| Compound | Space group | System | Functional | Result |
|---|---|---|---|---|
| BaAgP3O9(001) slab | P212121 | outermost layer O, subsurface O and BaO | r²SCAN | O surface-atom displacement along the outward normal, referenced to the slab center 0.05 Å |
| TmPdGa2(001) slab | Cmcm | outermost layer Ga, subsurface TmPd | r²SCAN | Ga surface-atom displacement along the outward normal, referenced to the slab center -0.22 Å |